Calculated properties

In experiments on YbS (Fm-3m), the zone-centre TO phonon is 203 cm⁻¹ (77 K, IR). We ran HSE06 on rock-salt ytterbium(II) sulfide (remark: without LO-TO splitting) and found that its highest zone-center phonon frequency is 185 cm⁻¹.